Calculated properties

* a-SiO2 at a surface coverage of 4.1 OH/nm², reaction (O)2Sn(NMe2)2* + H2O → (O)2Sn(NMe2)(OH)* + HNMe2 (co-reactant's ligand exchange; following O-H* + Sn(NMe2)4 → O-Sn(NMe2)3* + HNMe2 and then O-H* + O-Sn(NMe2)3* → (O)2Sn(NMe2)2* + HNMe2; the grafted Sn is bonded to two O of the surface), in-plane supercell area of 1.45 nm²: transition-state theory on HSE06-D3(BJ)//r2SCAN+rVV10 with a CCSD(T) cluster correction (remark: r2SCAN+rVV10 missed its lab check on barriers; one patch of a glass that a learned potential made; the products lie above the transition state) log10 of the rate of crossing the barrier in s⁻¹ (from the gas at 1 Torr, per free site, 100 °C) 2.4, log10 of the rate of crossing the barrier in s⁻¹ (from the gas at 1 Torr, per free site, 200 °C) 2.2, log10 of the rate of crossing the barrier in s⁻¹ (from the gas at 1 Torr, per free site, 300 °C) 2.1, log10 of the rate of crossing the barrier in s⁻¹ (from the gas at 1 Torr, per free site, 400 °C) 2.1, log10 of the rate constant of crossing the barrier in s⁻¹ (from the adsorbed state, 100 °C) 5.6, log10 of the rate constant of crossing the barrier in s⁻¹ (from the adsorbed state, 200 °C) 7.1